Calculated properties

GeV2MoO10 (space group P21, no. 4), element: Li; r2SCAN+U; mean lithium binding energy at interstitial sites 2.96 eV; average lithium insertion voltage 2.96 V; volume expansion upon Li insertion -2.6 %; incorporated Li content x (atoms/f.u.) 1; energy above competing phases after full Li insertion 64 meV atom⁻¹
Mn4AlSb4 (space group I4/m, no. 87), element: Li; r²SCAN; mean lithium binding energy at interstitial sites 0.90 eV; average lithium insertion voltage 0.90 V; volume expansion upon Li insertion 4.5 %; energy above competing phases after full Li insertion 118 meV atom⁻¹
NiV2O6 (nickel(II) metavanadate) (space group C2/m, no. 12), element: Li; r2SCAN+U; mean lithium binding energy at interstitial sites 2.50 eV; average lithium insertion voltage 2.50 V; volume expansion upon Li insertion 8.8 %; incorporated Li content x (atoms/f.u.) 2; energy above competing phases after full Li insertion 108 meV atom⁻¹
V2WO8 (space group P-3m1), element: Li; r2SCAN+U; mean lithium binding energy at interstitial sites 2.99 eV; average lithium insertion voltage 2.99 V; volume expansion upon Li insertion -9.1 %; incorporated Li content x (atoms/f.u.) 2; energy above competing phases after full Li insertion 90 meV atom⁻¹
KFeSi4O10 (space group P21212, no. 18), element: Li; r2SCAN+U; mean lithium binding energy at interstitial sites 2.79 eV; average lithium insertion voltage 2.79 V; volume expansion upon Li insertion 5.0 %; energy above competing phases after full Li insertion 25 meV atom⁻¹
NiTc2O8 (space group P-3, no. 147), element: Li; r2SCAN+U; mean lithium binding energy at interstitial sites 2.67 eV; average lithium insertion voltage 2.67 V; volume expansion upon Li insertion -10.8 %; incorporated Li content x (atoms/f.u.) 1; energy above competing phases after full Li insertion 56 meV atom⁻¹
cubic hafnium vanadate (space group Pa-3, no. 205), element: Li; r2SCAN+U; mean lithium binding energy at interstitial sites 1.86 eV; average lithium insertion voltage 1.86 V; volume expansion upon Li insertion 0.3 %; incorporated Li content x (atoms/f.u.) 0.25; energy above competing phases after full Li insertion 33 meV atom⁻¹
K4HgMo3O12 (space group C2/c, no. 15), element: Li; r²SCAN; mean lithium binding energy at interstitial sites 3.03 eV; average lithium insertion voltage 3.03 V; volume expansion upon Li insertion 6.6 %; incorporated Li content x (atoms/f.u.) 2; energy above competing phases after full Li insertion 50 meV atom⁻¹
BiRuS (space group P21/c, no. 14), element: Li; r²SCAN; mean lithium binding energy at interstitial sites 0.53 eV; average lithium insertion voltage 0.53 V; volume expansion upon Li insertion 22.0 %; incorporated Li content x (atoms/f.u.) 1; energy above competing phases after full Li insertion 299 meV atom⁻¹
Fe4As2O9 (space group P321, no. 150), element: Li; r2SCAN+U; mean lithium binding energy at interstitial sites 2.21 eV; average lithium insertion voltage 2.21 V; volume expansion upon Li insertion 3.8 %; incorporated Li content x (atoms/f.u.) 1; energy above competing phases after full Li insertion 68 meV atom⁻¹